formula	system	method	minimum center–ligand bond length r(Co–C) [Å]	maximum centre-to-ligand Co–C distance [Å]	Co–N separation [Å]	angle subtended at Co by two C atoms [deg]	smallest C-Co-C2Me2 angle [degrees]	largest C-Co-C2Me2 angle [degrees]
gaseous Co(C2Me2)(CO)2(NO)⁺	doublet, cation of: (2-butyne)dicarbonyl(nitrosyl)cobalt	ωB97X-D3(BJ)	1.943	2.202	1.800	98	107	112